Computed values

Calculations on Ti<sub>2</sub>CrCoRh<sub>2</sub>Al<sub>2</sub> (P-4m2) with r²SCAN yield an atomic volume of 13.7 Å³ per atom.
With r²SCAN, we obtain for Ag3ZnGa2 (Pmmn) an atomic volume of 16.5 Å³ per atom.
Calculations on CuAuAl<sub>2</sub>Se<sub>4</sub> (I-42m) with r²SCAN yield an atomic volume of 22.9 Å³ per atom.
Calculations on Ba<sub>6</sub>As<sub>2</sub>NBr<sub>3</sub> (C2/m) with r²SCAN+rVV10 yield an atomic volume of 35.0 Å³ per atom.